DFT results

Task: estimate the r2SCAN meta-GGA result for Hf2Pd2Al (P4/mbm).
Answer: volume per atom 18.1 A^3/atom

Task: estimate the r2SCAN meta-GGA result for Mg3Al4Ge2 (P-62m).
Answer: reflectance (λ = 450 nm) 70 %, reflectance (λ = 550 nm) 65 %, reflectance (λ = 633 nm) 65 % and reflectance (λ = 650 nm) 66 %

Task: estimate the r2SCAN meta-GGA result for FeNiSn4 (P4/mcc).
Answer: number of 5p electrons per tin atom in filled states 2.6 and centre of gravity of the occupied Sn 5p states with respect to the Fermi energy -3.94 eV

Q: What does r2SCAN+U give for SrMoSbO6 (P-31c)?
A: The Bader partial charge averaged over Sr sites is 1.72 e, the Bader partial charge averaged over Mo sites is 2.67 e, the Bader partial charge averaged over Sb sites is 3.04 e and the Bader partial charge averaged over O sites is -1.24 e.

Q: What does r2SCAN meta-GGA give for trigermanium tetranitride (P31c)?
A: The number of 4s electrons per germanium atom in filled states is 0.8, the centroid of the occupied Ge 4s PDOS (E_VBM = 0) is -9.93 eV, the number of 4p electrons per germanium atom in filled states is 1.2, the centroid of the occupied Ge 4p PDOS (E_VBM = 0) is -4.72 eV, the number of 2p electrons per nitrogen atom in filled states is 4.4 and the centroid of the occupied N 2p PDOS (E_VBM = 0) is -3.42 eV.

Task: estimate the r2SCAN meta-GGA result for InCu5Ge (P4/mmm).
Answer: reflectance (λ = 450 nm) 52 %, reflectance (λ = 550 nm) 58 %, reflectance (λ = 633 nm) 73 % and reflectance (λ = 650 nm) 76 %

Task: estimate the r2SCAN+U shifted to the HSE06 gap result for orthorhombic VGdO3.
Answer: calculated absorption onset energy minus bandgap 0.03 eV, direct optical absorption onset E_onset at 10 μm⁻¹ 3.03 eV, direct optical absorption coefficient α at λ = 589 nm 0.00 per μm and ideal solar cell efficiency η (thickness L = 0.5 μm, direct absorption) 14.1 %

Task: estimate the r2SCAN+rVV10 result for C16H14N2O4S (P21).
Answer: Bader partial charge averaged over C sites 0.19 e, Bader partial charge averaged over H sites 0.12 e, Bader partial charge averaged over O sites -1.29 e, Bader partial charge averaged over N sites -1.37 e and Bader partial charge averaged over S sites 3.16 e